Calculated properties

When the gas-phase reaction WCl5(NH2Me) → WCl5 + MeNH2 is calculated with a collision-limit estimate on PBE0-D3(BJ) (remark: not checked against measurements; spin-orbit coupling is treated only roughly), the upper bound on log10(k∞/s⁻¹) at 200 °C is 4.1, the upper bound on log10(k∞/s⁻¹) at 300 °C is 6.6 and the upper bound on log10(k∞/s⁻¹) at 400 °C is 8.2.
We ran dielectric-dependent range-separated hybrid r2SCAN on Rh_Mo in free-standing monolayer 2H-MoS₂ (remark: such values missed their lab check) and found that its (+2/+1) double donor level above the valence band is 0.15 eV, its (+2/+1) double donor level below the conduction band is 2.61 eV, its (+2/+1) transition level referenced to vacuum is -6.51 eV, its (+1/0) donor level above the valence band is 1.07 eV, its (+1/0) donor level below the conduction band is 1.68 eV and its (+1/0) transition level referenced to vacuum is -5.59 eV.